First-principles data

crystal & symmetry & system & method & remark & result \\
\hline
ZnNiRh4 & C2/m & - & DFT-PBEsol & - & bulk modulus B 249 GPa \\
InLaCa2Se2S2 & P2/m & - & DFT (LDA) & - & computed bandgap 0.00 eV \\
Pt2MnZr (1 0 0) & I4/mmm & d_slab = 12.0 Å & DFT-PBEsol & - & E_surf 2.20 J m-2 \\
ULiN2 & I41/amd & O_N, site fraction 1/16 & SOGGA & - & DOS within ~0.4 eV of EF 0.940 states/eV per atom; degree of spin polarisation around EF 69.08 %; net magnetic moment of the simulation cell (spin only) 9 μB; maximum local spin moment 1.225 μB \\
AlAuNiHf (10-10) & P-3m1 & d_slab = 7.3 Å & r²SCAN+rVV10 & - & work function 4.17 eV \\
ScAgZnAl & F-43m & (110) surface, 9.1 Å film & DFT-HSE06 & doubtful: it includes the strain energy of another functional's geometry & E_surf 1.15 J m-2 \\
SnZnYb (10-10) & P63mc & d_slab = 11.9 Å & DFT-r2SCAN & doubtful & E_surf 1.27 J m-2 \\
Z phase (CrNbN) & - & Ta_Nb, site fraction 1/8 & DFT-PBEsol & - & substitutional energy 0.03 eV \\